Simulation summary

* TaNbO₅ (Cc), neutral Nb-site vacancy, supercell size: 28 atoms: DFT (PBEsol) net spin magnetization integrated over the cell 3 μ_B, largest on-site spin moment 0.734 μ_B
* Sr₃AlO₄F (I4/mcm), K dopant on a Sr site (10-fold site), 1 out of 12: DFT (PBEsol) (remark: doubtful: the moment doesn't fit the electron count, so bands are partly filled on this k-mesh) net spin magnetization integrated over the cell 0.553 μ_B, largest on-site spin moment 0.044 μ_B
* ordered InP₀.₅As₀.₃₇₅Sb₀.₁₂₅ (P3m1), neutral P-site vacancy (site 3 of 4), supercell size: 48 atoms: DFT (PBEsol) (remark: doubtful) net spin magnetization integrated over the cell 0.242 μ_B, largest on-site spin moment 0.037 μ_B
* BaLaNiRuO₆ (I-4), Cr dopant on a Ru site, 1 out of 4: r2SCAN meta-GGA net spin magnetization integrated over the cell 18 μ_B, largest on-site spin moment 1.770 μ_B
* In₂GeSiO₇ (Cm), Cd dopant on an In site, 1 out of 6: r2SCAN meta-GGA net spin magnetization integrated over the cell 1 μ_B, largest on-site spin moment 0.167 μ_B
* KPdH (Cmcm), neutral K-site vacancy, supercell size: 36 atoms: r2SCAN meta-GGA (remark: doubtful) net spin magnetization integrated over the cell 0.253 μ_B, largest on-site spin moment 0.086 μ_B
* YbAl₃B₄O₁₂ (R32), neutral Al-site vacancy, supercell size: 40 atoms: TASK (remark: 4f levels left out; 4f moments left out) net spin magnetization integrated over the cell 2.993 μ_B, largest on-site spin moment 0.413 μ_B
* SiO₂ (Im-3m), B dopant on a Si site, 1 out of 8: TPSS net spin magnetization integrated over the cell 1 μ_B, largest on-site spin moment 0.198 μ_B
* Ti2Pt2InSb (I-42d), neutral Ti-on-Pt antisite, 24-atom cell: mBJ net spin magnetization integrated over the cell 4 μ_B, largest on-site spin moment 1.209 μ_B
* AlSeO₄F (P-1), neutral Al antisite on the Se site, supercell size: 28 atoms: DFT (PBEsol) net spin magnetization integrated over the cell 3 μ_B, largest on-site spin moment 0.741 μ_B
* Sr₄RuGaO₈ (Cmmm), Na dopant on a Sr site (site 2 of 2), 12.5% Na-doped: r2SCAN meta-GGA (remark: not the ground state) net spin magnetization integrated over the cell 5 μ_B, largest on-site spin moment 1.466 μ_B
* Na₂LiRhCl₆ (R3), neutral Na-site vacancy (site 1 of 2), supercell size: 30 atoms: DFT (PBEsol) net spin magnetization integrated over the cell 1 μ_B, largest on-site spin moment 0.295 μ_B
* Zn₄P₆N₁₂O (I-43m), Sb dopant on a Zn site, 1 out of 8: GAM net spin magnetization integrated over the cell 0.999 μ_B, largest on-site spin moment 0.298 μ_B
* Sc2S3 (Fddd), Sn substituting for S (site 1 of 2), 1 in 24: r²SCAN+D3(BJ)-ATM net spin magnetization integrated over the cell 1.94 μ_B, largest on-site spin moment 0.498 μ_B
* scheelite-type YVO₄ (I4₁/a), Ru dopant on a vanadium site, 1 out of 4: PBEsol+U net spin magnetization integrated over the cell 1 μ_B, largest on-site spin moment 0.564 μ_B
* Cu2ZnSnS4 (I-4), C substituting for S, 1 in 16: vdW-DF2 (remark: doubtful) net spin magnetization integrated over the cell 0.146 μ_B, largest on-site spin moment 0.036 μ_B
* Ni, As substitutional, 1 out of 27: r2SCAN meta-GGA (remark: doubtful) net spin magnetization integrated over the cell 17.6 μ_B
* rhombohedral KNbO₃ (R3m), Ta dopant on a K site, 1 out of 7: r2SCAN meta-GGA (remark: doubtful) net spin magnetization integrated over the cell 1.942 μ_B
* VPt3S4Se4, In substituting for Pt (next to 3 S and 3 Se) in a sheet, 1 in 9: r2SCAN meta-GGA net spin magnetization integrated over the cell 2 μ_B, largest on-site spin moment 1.093 μ_B
* ordered InP₀.₆₂₅As₀.₃₇₅ (P3m1), neutral In-site vacancy (site 6 of 8), supercell size: 48 atoms: DFT (PBEsol) (remark: doubtful: the moment doesn't fit the electron count, so bands are partly filled on this k-mesh) net spin magnetization integrated over the cell 0.547 μ_B, largest on-site spin moment 0.082 μ_B
* RhCoNiAl₃ (P3m1), In dopant on an Al site (next to 6 Al, 3 Co, 2 Ni and 3 Rh), 5.56% In-doped: HSE06 hybrid DFT (remark: doubtful) net spin magnetization integrated over the cell 10.62 μ_B
* MgZnSi2O6 (C2/c), In substituting for Zn, 1 in 4: mTASK net spin magnetization integrated over the cell 1 μ_B, largest on-site spin moment 0.445 μ_B
* SrZrP₂O₈ (P-1), H dopant on an O site (site 7 of 8), 1 out of 32: r²SCAN+D3(BJ)-ATM net spin magnetization integrated over the cell 1 μ_B, largest on-site spin moment 0.391 μ_B
* TeO3 (R-3c), Ru substituting for Te, 1 in 8: DFT (PBEsol) net spin magnetization integrated over the cell 2.001 μ_B, largest on-site spin moment 1.058 μ_B
* Li₂CoGeS₄ (Pc), neutral Li antisite on the Ge site, supercell size: 32 atoms: DFT (PBEsol) (remark: doubtful: the moment doesn't fit the electron count, so bands are partly filled on this k-mesh) net spin magnetization integrated over the cell 14.26 μ_B, largest on-site spin moment 2.246 μ_B
* Ga3AlTeSe3 (P3m1), neutral Al vacancy (next to 1 Ga and 3 Te), 64-atom cell: GAM (remark: doubtful: the moment doesn't fit the electron count, so bands are partly filled on this k-mesh) net spin magnetization integrated over the cell 0.594 μ_B, largest on-site spin moment 0.103 μ_B
* Mg₂PbMnO₆ (R3), Sb dopant on a Pb site, 1 out of 4: DFT (PBEsol) (remark: doubtful: the moment doesn't fit the electron count, so bands are partly filled on this k-mesh) net spin magnetization integrated over the cell 11.65 μ_B, largest on-site spin moment 2.485 μ_B
* stannite Cu₂ZnGeS₄ (I-42m), Ni dopant on a Cu site, 1 out of 10: r²SCAN+rVV10 net spin magnetization integrated over the cell 1 μ_B, largest on-site spin moment 0.751 μ_B
* double perovskite MgLa₂TiO₆, Br dopant on an O site (site 3 of 3), 1 out of 24: r²SCAN+D3(BJ) net spin magnetization integrated over the cell 1 μ_B, largest on-site spin moment 0.263 μ_B
* HfZr₂PtSe₈ (P2/m), As dopant on a Se site (next to 2 Pt and 1 Zr), 1 out of 16: r2SCAN meta-GGA net spin magnetization integrated over the cell 0.926 μ_B, largest on-site spin moment 0.245 μ_B
* Ni4AgIn (F-43m), neutral Ag-on-In antisite, 24-atom cell: HSE06 hybrid DFT (remark: doubtful) net spin magnetization integrated over the cell 9.967 μ_B
* orthorhombic perovskite ScAlO₃, Sr dopant on a Sc site, 1 out of 8: PBEsol+U net spin magnetization integrated over the cell 0.967 μ_B, largest on-site spin moment 0.141 μ_B